DFT results

We ran r2SCAN meta-GGA on an O atom (bonded to 1 In, 1 Ga and 2 Zn; 3.47 Å from the defect) at interstitial H (charge +1; as a hydroxyl; nearest metals Ga at 2.3 Å, Zn at 2.6 Å, Zn at 2.7 Å, Ga at 2.9 Å and In at 3.1 Å) in amorphous InGaZnO4 with a low mass density of 5.53 g cm⁻³ (remark: not checked against measurements; a learned potential made the glass; without the cell's charged background, about 0.2 eV higher per unit of positive charge; with the core hole its sign may differ) and found that its O 1s BE shift (initial state only) vs. mean O BE of the defect-free film is 0.55 eV and its initial-state O 1s core-level binding energy shift relative to the same atom in the defect-free structure is 0.36 eV.